DFT results

Task: estimate the LDA result for tantalum disilicide (space group Fm-3m).
Answer: density of states at the Fermi level 0.820 states/eV per atom and mean Fermi velocity 5.448 10⁵ m/s

Q: What does PBE give for MnNi3 (space group P4/mmm) (-1.6% uniaxial strain along [001]) (remark: doubtful)?
A: The density of states within about 0.4 eV of the Fermi level is 1.378 states/eV per atom.

Task: estimate the AM05 result for a 2D slab of SnPtSe4.
Answer: electron affinity 4.52 eV

Q: What does PBEsol give for tungsten monocarbide (space group P63mc)?
A: The density is 13.07 g/cm³, the mean distance to the nearest neighbour is 1.989 Å, the lattice constant a is 3.114 Å, the lattice constant c is 11.85 Å and the mean distance from the W site to its 4 nearest neighbours is 2.031 Å.
When WC (α, hexagonal, P-6m2) is measured, the density is 15.7 g/cm³ (293 K).

Task: estimate the PBEsol result for La3ScO6 (space group R3).
Answer: lattice constant a 5.946 Å, lattice constant c 16.81 Å, density 5.397 g/cm³, mean distance to the nearest neighbour 2.219 Å, shortest distance from La to its first shell of neighbours 2.319 Å and longest distance from La to its first shell of neighbours 2.562 Å

Task: estimate the SevenNet-0 (machine-learned potential) result for ScCuOTe (space group Pmm2) (remark: doubtful: it relaxed to a cell whose proportions differ from the given one's by over 8%).
Answer: formation energy -1.36 eV/atom

Q: What does WC give for PtPdSi (space group I-4m2)?
A: The density of states within about 0.2 eV of the Fermi level is 0.424 states/eV per atom and the mean Fermi velocity is 6.846 10⁵ m/s.

Task: estimate the PBEsol result for MgPbSSe (space group R3m).
Answer: formation energy -0.91 eV/atom

Q: What does MACE-MPA-0 (machine-learned potential) give for TaSiC2 (space group P3m1)?
A: The formation energy is 0.03 eV/atom.

Q: What does PBE+D3(BJ) give for WMoSe4 (space group P-6m2) (-1.2% biaxial strain in the (0001) plane)?
A: The lattice constant a is 3.240 Å, the lattice constant c is 12.82 Å, the density is 8.486 g/cm³, the mean distance to the nearest neighbour is 2.525 Å, the shortest distance from Se to its first shell of neighbours is 2.520 Å and the longest distance from Se to its first shell of neighbours is 2.529 Å.

Q: What does LDA give for SrAl2ZrO6 (space group I-42m) (at 5 GPa)?
A: The mean electron effective mass is 1.24 m_e.

Q: What does r2SCAN give for TiTaMoSi6 (space group P2)?
A: The formation energy is -0.47 eV/atom.

Task: estimate the PBEsol result for Hf2ZrTiO8 (space group P-42m) (-2.4% biaxial strain in the (001) plane) (remark: doubtful).
Answer: hole mass (harmonic mean over directions) 2.515 m_e

Q: What does PBEsol give for MgGa2GeN4 (space group I-4) (remark: without LO-TO splitting)?
A: The highest zone-center phonon frequency is 695 cm-1.

Task: estimate the revPBE+D3(BJ) result for LiGaSTe (space group R3m).
Answer: mean electron effective mass 0.28 m_e

Task: estimate the PET-OMat-S (machine-learned potential) result for HfZr3N4 (space group R-3m) (-2.25% uniaxial strain along [0001]).
Answer: volume 11.9 Å³/atom

Task: estimate the PBE result for PtCoNi2Si4 (space group Pm) (on the lattice of PtPdNi2Si4).
Answer: mean distance to the nearest neighbour 2.353 Å and mean distance from the Co site to its 10 nearest neighbours 2.566 Å

Q: What does MACE-MPA-0 (machine-learned potential) give for W8CoNiSi2 (space group P422)?
A: The formation energy is -0.10 eV/atom.

Q: What does PBE give for KBeSb (space group P63/mmc)?
A: The hole mass (harmonic mean over directions) is 0.283 m_e.

Q: What does PBE+D3(BJ) give for WMoS2Se2 (space group P-6m2) (+3% biaxial strain in the (0001) plane)?
A: The lattice constant a is 3.310 Å, the lattice constant c is 12.29 Å, the density is 7.148 g/cm³, the mean distance to the nearest neighbour is 2.490 Å, the shortest distance from W to its first shell of neighbours is 2.541 Å and the longest distance from W to its first shell of neighbours is 2.541 Å.

Task: estimate the MACE-MPA-0 (machine-learned potential) result for BaCuO2 (space group Pmma) (remark: without LO-TO splitting).
Answer: highest zone-center phonon frequency 462 cm-1

Q: What does r2SCAN give for ZrMoCS (space group P-6m2) (P-6m2 order with 100% unlike pairs)?
A: The density of states within about 0.4 eV of the Fermi level is 0.468 states/eV per atom.

Q: What does PBE give for Nb3Al5 (space group Pmmm)?
A: The volume is 16.4 Å³/atom.

Q: What does r2SCAN give for HfW2VO8 (space group P-4m2)?
A: The density is 8.352 g/cm³, the mean distance to the nearest neighbour is 1.971 Å, the lattice constant a is 3.934 Å, the lattice constant c is 9.314 Å and the mean distance from the W site to its 6 nearest neighbours is 1.996 Å.